First-principles data

Calculations on S8 V4 W1 (space group P6$_{3}$/mmc) with DFT (r2SCAN) yield a shear modulus of 68.5 GPa, a Young's modulus of 162 GPa, a Poisson ratio of 0.18, a density of 4.99 g/cm³, a hydrostatic bulk modulus of 85.2 GPa and a universal anisotropy index of 0.01.